1. HgAgNi8Hf2 (P-4m2, no. 115), 1 + 1 superlattice: SCAN (remark: doubtful: it includes the strain energy of another functional's geometry) energy of formation -0.33 eV/atom